Simulation summary

## lanarkite-type MoPb2O5
PBEsol results
hole effective mass (harmonic mean over directions): 2.030 m_0

## SnGeO4 in P2/c, -2.4% biaxial strain parallel to (100)
r²SCAN results
remark: without LO-TO splitting
maximum zone-center phonon frequency (no LO-TO splitting): 815 cm^-1

## Pb4SiC3 in P3m1, under 2 GPa
rev-vdW-DF2 results
cell volume per atom: 20.3 A^3/atom

## WNiCuAl in P4mm, on the lattice of TiNiCuAl
LAK results
calculated VBM–CBM gap: 0.00 eV

## SnSi3O8 in P3m1
HSE06@PBE results
calculated smallest direct gap: 5.229 eV

## SnGeBi2Te5 in P1, ordering with P1 symmetry, 56% of pairs unlike
PBEsol results
mass density: 7.141 g/cm³
mean distance to the closest neighbouring atom: 2.936 Å
unit cell dimension a: 7.442 Å
b: 7.543 Å
unit-cell parameter c: 11.57 Å

## AlGa2As3 in I-4m2
HSE06@PBE results
calculated smallest direct gap: 1.631 eV

## TaNi6GeSi in P-6
MACE-MPA-0 (machine-learned potential) results
heat of formation: -0.28 eV per atom

## In2TeSe in R3m
HSE06@PBE results
remark: doubtful: the gap is so narrow that the bands may be crossed or inverted
calculated smallest direct gap: 0.165 eV

## W3O8 in Cmmm, +1.5% biaxial strain in the (001) plane
PBE results
cell volume per atom: 12.0 A^3/atom

## NbScO4 in P-4m2, under 5 GPa
PBEsol results
cell volume per atom: 10.2 A^3/atom

## NiPdMnFe in Pmmm
PBEsol results
calculated VBM–CBM gap: 0.00 eV